Computed values

With Tersoff (force field), we obtain for rhombohedral Ge3 Si7 (#160) a C44 of 48.71 GPa, a VRH Poisson's ratio of 0.249, a hardness (Vickers, empirical estimate) of 8.267 GPa, a longitudinal sound velocity vl (polycrystalline) of 7.029 km s⁻¹, an aggregate shear-wave velocity VS of 4.064 km s⁻¹ and a Debye temperature ΘD from the average sound velocity of 488.6 K.

With PBE, we obtain for trigonal As1 B1 In1 Sb1 (#156) (remark: doubtful) a C44 of 29.83 GPa, a VRH Poisson's ratio of 0.246, a hardness (Vickers, empirical estimate) of 5.706 GPa, a longitudinal sound velocity vl (polycrystalline) of 4.459 km s⁻¹, an aggregate shear-wave velocity VS of 2.588 km s⁻¹ and a Debye temperature ΘD from the average sound velocity of 297.6 K.

Calculations on Cu2ScGaO4 (P-3m1) with SevenNet-0+D3(BJ) (machine-learned potential) yield a C44 of 12.82 GPa, a VRH Poisson's ratio of 0.380, a longitudinal sound velocity vl (polycrystalline) of 5.912 km s⁻¹, an aggregate shear-wave velocity VS of 2.604 km s⁻¹ and a Debye temperature ΘD from the average sound velocity of 383.2 K.

Calculations on rhombohedral Al3 O6 Y1 (#146) with MACE-MPA-0 (machine-learned potential) yield a C44 of 88.62 GPa.

Experiment gives LaS (Fm-3m) a Debye temperature of 276 K (NaCl type, calorimetric, from specific heat at helium temperatures). With LDA, we obtain for rock-salt LaS a C44 of 22.92 GPa, a VRH Poisson's ratio of 0.299, a longitudinal sound velocity vl (polycrystalline) of 5.129 km s⁻¹, an aggregate shear-wave velocity VS of 2.748 km s⁻¹ and a Debye temperature ΘD from the average sound velocity of 316.6 K.

With Stillinger-Weber (force field), we obtain for tetragonal Cd1 Hg2 Se1 Te2 (#119) a C44 of 20.94 GPa.

Calculations on InNbS4 (R-3m) with PET-OMat-S (machine-learned potential) yield a C44 of 22.96 GPa.

Calculations on rhombohedral Bi1 Ga1 In2 O6 (#146) with MACE-MPA-0 (machine-learned potential) yield a C44 of 50.27 GPa, a VRH Poisson's ratio of 0.341, a longitudinal sound velocity vl (polycrystalline) of 5.275 km s⁻¹, an aggregate shear-wave velocity VS of 2.591 km s⁻¹ and a Debye temperature ΘD from the average sound velocity of 365.7 K.

With SevenNet-l3i5 (machine-learned potential), we obtain for hexagonal Bi1 Sb1 Zr6 (#187) a C44 of 11.27 GPa.

In experiments on MgGeO3 (R-3), the longitudinal speed of sound is 7.97 km/s (ilmenite structure, polycrystal) and the transverse speed of sound is 4.21 km/s (ilmenite structure, polycrystal). With rigid-ion Morse (force field), we obtain for ilmenite-type MgGeO3 (#148) a C44 of 63.80 GPa, a VRH Poisson's ratio of 0.291, a longitudinal sound velocity vl (polycrystalline) of 7.991 km s⁻¹, an aggregate shear-wave velocity VS of 4.340 km s⁻¹ and a Debye temperature ΘD from the average sound velocity of 670.7 K.

Calculations on trigonal Hf4 Nb1 Si6 Ta5 (#143) with PET-OMAD-S (machine-learned potential) yield a C44 of 56.87 GPa.

When Cu (Fm-3m) is measured, the C44 is 75 GPa (from elastic measurements), the Poisson's ratio is 0.33 (fcc, approximate), the longitudinal speed of sound is 5010 m/s (298 K, rolled), the transverse speed of sound is 2.33 km/s (annealed) and the Debye temperature is 320 K (approximate, rounded value). Calculations on Cu with LDA yield a C44 of 115.4 GPa, a VRH Poisson's ratio of 0.342, a longitudinal sound velocity vl (polycrystalline) of 5.539 km s⁻¹, an aggregate shear-wave velocity VS of 2.717 km s⁻¹ and a Debye temperature ΘD from the average sound velocity of 409.8 K.